Computed values

Calculations on the Ba-Y-Zn-Ag compound Ba2Y2Zn3Ag5 in P1 with r²SCAN+SOC (remark: doubtful: it includes the strain energy of another functional's geometry) yield an energy of mixing from BaYZn4 and BaYAg4 in the Immm structure of -5.744 meV/atom.